Computed values

* AlN(0001), with NH2 on three in four of the top Al atoms and NH3 on the rest, reaction N-H* + hexyne → N-(hexyne·H)* (hexyne = 3-hexyne), 1.00 nm² cell: rev-vdW-DF2//r2SCAN+rVV10 (remark: r2SCAN+rVV10 missed its lab check on barriers; a higher saddle may lie on the way; a lower path may exist; the polar slab has an unscreened field) activation barrier relative to the adsorbed state 1.83 eV, ETS − E(separated reactants) 1.36 eV
* near-interface trivalent silicon (two Si back bonds, one O back bond), HfO2/SiO2 bilayer on Si(001), 0.5 Å into the Si from interface 4, the lower (001) face of Si against SiO2, total charge -1, reaction: Si-H + H in a bond of the channel → bare Si + H2: r2SCAN + harmonic transition-state theory (remark: one path at one site in one model; the bonds that change differ from those named; only H's modes are counted; no tunnelling; the same calculation in HSE06 missed its lab check) H/D KIE for the forward step at 125 °C 3.3, H/D KIE for the forward step at 400 °C 2.1
* indium zinc oxide (amorphous, 1 In per 3 Zn), Zn atom (neighbours O at 1.96, 1.96, 2.04 and 2.10 Å; H at 1.73 Å; nearest metal Zn at 2.85 Å; 1.73 Å from the defect) at interstitial H (charge 0; as H on metal; nearest metals Zn at 1.7 Å, Zn at 2.1 Å, Zn at 2.8 Å, Zn at 3.0 Å and Zn at 3.1 Å): LAK on r2SCAN geometries (remark: a learned potential made the glass; the structure isn't a minimum in HSE06; this form is never the stable one in HSE06) s-like net spin within the atom's PAW radius -0.009 electrons, atomic p spin population (PAW sphere) 0.015 electrons, spin-up minus spin-down d occupation in the atom's PAW sphere 0.088 electrons
* transition state of the gas-phase reaction Si(CH3)3(NHSi(CH3)3) + Si(OH)(OSiH3)3 → Si(CH3)3(OSi(OSiH3)3) + Si(CH3)3(NH2), singlet path; second reactant: a molecular model of a lone silanol; surface modeled: silica: ωB97X-D3(BJ) imaginary-mode wavenumber (magnitude) 152 cm-1, overall charge on the first reactant's atoms by Hirshfeld (stockholder) partitioning 0.38 e
* gaseous IrCp(py), name: (cyclopentadienyl)(pyridine)iridium: r2SCAN-D4//ωB97X-D3(BJ) (remark: not checked against measurements; the ion is at best metastable) vertical photodetachment energy of the anion in its rearranged form 1.47 eV
* C2H4/Mo(321): rev-vdW-DF2 (remark: this method missed its lab check) binding energy to the surface (negative if bound) -1.82 eV, formation energy with CH4(g) and H2(g) as reference states 0.54 eV
* adsorbed Cl atom on CoSi2(110) with mixed Co–Si termination: detailed balance with unit sticking on optB88-vdW//rev-vdW-DF2 (remark: the same calculation in rev-vdW-DF2 missed its lab check on binding energies) log₁₀ of the desorption rate coefficient in s⁻¹ at 200 °C -20.8, log₁₀ of the desorption rate coefficient in s⁻¹ at 300 °C -14.7, log₁₀ of the desorption rate coefficient in s⁻¹ at 400 °C -10.4
* gaseous NiHBr, name: bromohydridonickel: r2SCAN-D4//ωB97X-D3(BJ) (remark: the singlet is spin-contaminated, so the true gap may differ much) relative electronic energy of the singlet (triplet = 0) 0.44 eV
* H-covered 3C-SiC(001)-2×1, reaction CH3(g) + H* → CH4(g) (abstraction by a radical) at a surface Si atom, 1.52 nm² cell: ωB97M-V//r2SCAN+rVV10 (remark: not checked against measurements) binding energy before reaction (negative if bound) -0.18 eV, energy of reaction between isolated reactants and isolated products -0.91 eV, energy of the adsorbed products relative to the separated reactants, before desorption -1.02 eV, product desorption energy 0.11 eV
* clean (0001) facet of α-phase Al2O3, ordered monolayer of the carboxylic acid C12H22O2 (R-COOH → RCOO* + H*, R = undec-10-enyl, H* on a surface anion), 2.56 molecules per square nanometre, with 1 in the computational cell: r2SCAN+rVV10 on rev-vdW-DF2 geometries (remark: not checked against measurements) reaction energy per molecule relative to the uncoated surface and gas-phase molecules (negative = favorable) -2.98 eV
* amorphous HfO2 and amorphous SiO2 between TiN(001) electrodes with 1.7 more O per nm², Hf atom (bonded to 1 C at 2.00 Å and 5 O at 2.11 to 2.36 Å; bonded to the added C; 3.6 Å into the amorphous HfO2 from the electrode's outer plane) at C on O's site (2.1 Å into the amorphous HfO2 from the electrode's outer plane) in a stack: LAK ΔSCF on r2SCAN geometries (remark: atoms' shifts narrowly missed their lab check; one small model of the interface; includes a wider rearrangement of the stack; the oxide's binding energies are probably too high) Fermi-referenced Hf 4f binding energy of the solid minus the vacuum-referenced value for HfF4 gas -8.99 eV
* InAl7N8 in Cm, Ru on In's site, an ordered alloy: r2SCAN meta-GGA (remark: this charge state isn't settled) nearest-neighbour Ru–N distance, charge state -1 2.05 angstrom, displacement of Ru from the lattice site in charge state -1 0.25 angstrom